1. reaction Ru(EtCp)(dmpd)* → Ru(CH3C(CH)CHC(CH2)CH3)(EtCp)* + H* on Ru(0001) precovered with 3.8 NH per nm², 1.59 nm² cell, dmpd: 2,4-dimethylpentadienyl: harmonic transition-state theory on RPBE//rev-vdW-DF2 (remark: any barrier to entering the layer is left out; may be too fast, as any rise to the separated fragments isn't counted) log10 of the reactive sticking coefficient at 300 °C, neglecting site blocking by the layer -27.0